Simulation summary

Task: estimate the ωB97X-D3(BJ) result for the transition state of the gas-phase ligand exchange CoCp2 + Al(CH3)3 → Co(CH3)Cp + Al(CH3)2Cp (doublet surface, 2-step mechanism, step 1) (remark: spin-contaminated).
Answer: Al-C distance (bond that the reaction forms) 2.38 Å and Al-C Mayer bond order (bond that the reaction forms) 0.38

Q: What does a mean-field microkinetic model on r2SCAN+rVV10//rev-vdW-DF2 (worse than guessing on published processes) give for thermal rhodium ALD on Rh(100) with CpRh(ethylene)2 pulsed first and H₂ second (doses: 10 Pa for 2 s then 100 Pa for 10 s, with 5 s purges) (remark: this model missed its lab check; the precursor already loosens a ligand as it lands; the model has no sink for the precursor's carbon, so any that stays limits growth; self-limited growth)?
A: The net Rh growth per cycle (200 °C) is 0.57 atoms/nm², the net Rh growth per cycle (300 °C) is 1.4 atoms/nm² and the net Rh growth per cycle (400 °C) is 1.4 atoms/nm².

Q: What does HISS give for a substitutional antimony impurity at the silicon site in disilicon dinitride oxide (Si₂N₂O) (Cmc2₁) (total magnetization (μB): 0 for q = +1, 1 for q = 0)?
A: The mass-weighted displacement ΔQ between the charge states (+1/0) is 4.26 amu^½ Å and the largest displacement of an atom between the charge states (+1/0) is 0.55 Å.

Q: What does r2SCAN give for a Ga atom (with a share of the trapped electrons; neighbours O at 1.82, 1.92 and 1.95 Å; nearest metal Ga at 2.33 Å; 3.89 Å from the defect) at interstitial H (charge -1; as a hydroxyl; nearest metals Ga at 2.5 Å, Ga at 2.5 Å, Ga at 2.8 Å, Ga at 2.9 Å and Ga at 3.1 Å) in a-Ga₂O₃ (remark: such values missed their lab check; a learned potential made the glass; metals trap two of the electrons)?
A: The quadrupole coupling C_Q of ⁷¹Ga is -31.1 MHz and the field-gradient asymmetry η is 0.62.